Calculated properties

- Cu5S3Se2 (space group R3m): MACE-MPA-0 (machine-learned potential) (remark: without LO-TO splitting) highest zone-center phonon 296 cm⁻¹
- LaYAl2O6 (space group R32): PBE (remark: without LO-TO splitting) highest zone-center phonon 729 cm⁻¹
- Co₂NiAl (space group Pmmm): PET-OMat-S (machine-learned potential) (remark: without LO-TO splitting) highest zone-center phonon 321 cm⁻¹
- FeCo₆Pt (space group P4/mmm): EAM (force field) (remark: without LO-TO splitting) highest zone-center phonon 303 cm⁻¹
- CdHgTe2 (space group P3m1): PBEsol+D3 (remark: without LO-TO splitting) highest zone-center phonon 160 cm⁻¹
- Zn₂SeTe (space group R3m), [0001] axis strained uniaxially by -2%: Stillinger-Weber (force field) (remark: without LO-TO splitting) highest zone-center phonon 316 cm⁻¹
- HgGaSeTe (space group C2): MACE-MPA-0 (machine-learned potential) (remark: doubtful: it relaxed to a cell whose proportions differ from the given one's by over 8%; without LO-TO splitting) highest zone-center phonon 223 cm⁻¹
- SiSn (space group Pmma), +1.5% (001) biaxial strain, out-of-plane dimension fixed: GFN1-xTB (tight binding) (remark: without LO-TO splitting) highest zone-center phonon 429 cm⁻¹